DFT results

| Crystal | Symmetry | Functional | Remark | Energy of mixing from Rh4Co5 and Ru4Co5 in the I4/mmm structure [meV/atom] |
|---|---|---|---|---|
| Ru$_{2}$Rh$_{2}$Co$_{5}$ | #44 | MS1 | doubtful: it includes the strain energy of another functional's geometry | 13.85 |